DFT results

Crystal & Symmetry & Case & Method & Remark & Result \\
\hline
rhombohedral PbSb$_{2}$Te$_{4}$ & R-3m, #166 & - & rev-vdW-DF2 & - & volume per atom 33.2 A^3/atom \\
trigonal Cd$_{4}$SSe$_{2}$Te & P3m1, #156 & +1% biaxial strain in the (0001) plane & DFT (PBEsol) & without LO-TO splitting & highest-frequency Γ mode without LO–TO splitting 267 cm^-1 \\
KPCO & R3m & - & DFT (PBEsol) & - & theoretical energy band gap 3.27 eV \\
anatase-type ZrO$_{2}$ & - & - & AM05 & doubtful: it includes the strain energy of another functional's geometry & relative total energy (P21/c phase taken as zero) 29.29 meV per atom \\
ScNbH2 & Pmmm & +1.2% biaxial strain in the (100) plane & DFT (PBE) & - & volume per atom 11.9 A^3/atom \\
tetragonal BeTeO$_{4}$ & I-4, #82 & - & DFT (PBEsol) & - & minimum optical phonon frequency ω$_{min}$ at the Γ point (imaginary modes negative) 154.1 cm^-1; average electronic part of the relative permittivity 3.170; directionally averaged long-wavelength refractive index 1.780; signed birefringence (n$_{ε}$ − n$_{ω}$) 0.057 \\
tetragonal InAl$_{2}$PAs$_{2}$ & I-4m2, #119 & at 2 GPa & HSE06@PBE & - & theoretical minimum direct band gap 2.090 eV \\
orthorhombic Cd$_{2}$SeS & Pmn2$_{1}$, #31 & +1.5% biaxial strain in the (001) plane, other dimensions held & DFT (PBE) & - & minimum optical phonon frequency ω$_{min}$ at the Γ point (imaginary modes negative) 39.30 cm^-1 \\